Simulation summary

| formula | symmetry | case | method | remark | result | experiment |
|---|---|---|---|---|---|---|
| CoTi | Pm-3m, No. 221 | same cell size and shape as CoAl | PBE | doubtful | net spin moment 0.2 μB per atom | - |
| 6H-SiC | - | under biaxial strain of -1.6% in the (0001) plane | PBE | - | computed minimum direct energy gap 3.085 eV | unstrained SiC (3C, F-43m): smallest direct gap = 6.0 eV (298 K) |